Simulation summary

TASK gives ScGe2SbSe5 [P3m1] a theoretical electronic band gap of 0.00 eV.

PET-MAD-S 1.6 (machine-learned potential) gives ScAlN2 [P4/mmm] (-2.4% biaxial strain in the (001) plane) an average volume per atom of 9.6 Å3/atom.

HSE06+D3 predicts that BiSeBr [P63mc] has a lowest zone-center optical phonon frequency (negative if imaginary) of 12.89 1/cm.

r²SCAN predicts that CsCl-type NiMn (+1.6% [110] uniaxial strain, lateral dimensions fixed) has an electronic density of states near the Fermi level (within about 0.2 eV) of 0.519 states/eV per atom, an average Fermi velocity of 4.226 10⁵ m/s, a degree of spin polarisation around E_F of -38.02 %, a largest single-site spin moment (m_max) of 3.896 μ_B, a strain-induced change in total energy of 2.790 meV atom⁻¹ and a uniaxial normal stress (compression negative) of 4.626 GPa.

LDA gives SrTiSb [I4/mmm] (-0.5% biaxial strain parallel to (110)) a theoretical electronic band gap of 0.00 eV.

GGA-PBEsol gives SnSiGe2 [R3m] (-1.5% biaxial strain parallel to (0001)) a strain perpendicular to the (0001) plane of 0.743 %.

PET-OMAD-S (machine-learned potential) gives Zn5STe4 [Imm2] an E_f of -0.46 eV atom⁻¹.

r²SCAN gives WTi3 [Cmmm] a lowest zone-center optical phonon frequency (negative if imaginary) of -118.3 1/cm.

MS1 predicts that TaNbSi [Fmmm] has an average volume per atom of 16.0 Å3/atom.

r²SCAN gives beta-Bi2Ti4O11 (ε_[010] = -1%, uniaxial) (remark: without LO-TO splitting) a highest Γ-point phonon frequency of 898 1/cm.

LDA predicts that TaPtSe3Te [Cm] (-2.4% biaxial strain in the (100) plane) (remark: doubtful: the average over energy may be far from the value at the Fermi level itself, and can even change the other way) has an electronic density of states near the Fermi level (within about 0.2 eV) of 0.572 states/eV per atom.

GGA-PBEsol predicts that Al4PAs3 [Pmm2] (-4.5% uniaxial strain along [001]) (remark: without LO-TO splitting) has a highest Γ-point phonon frequency of 420 1/cm.

PET-OMat-S (machine-learned potential) predicts that Sr2AuSb [Amm2] has a G_Hill of 17.59 GPa, a Hill Young's modulus E_H of 45.20 GPa, a total energy with respect to the Fm-3m structure of 43.18 meV atom⁻¹, a Voigt-Reuss-Hill Poisson ratio ν_VRH of 0.285, a longitudinal acoustic velocity (polycrystalline average) of 3.052 km s⁻¹ and a polycrystalline shear wave velocity of 1.673 km s⁻¹.

r²SCAN gives SrCuSn [P63/mmc] (remark: without LO-TO splitting) a highest Γ-point phonon frequency of 203 1/cm.

r²SCAN predicts that Ge3Si6C [Cm] (ε_[001] = +3%, uniaxial) has a lowest zone-center optical phonon frequency (negative if imaginary) of 104.9 1/cm.

MACE-MPA-0 (machine-learned potential) predicts that Mg2Cd4S3Se3 [Cm] (remark: without LO-TO splitting) has a highest Γ-point phonon frequency of 283 1/cm.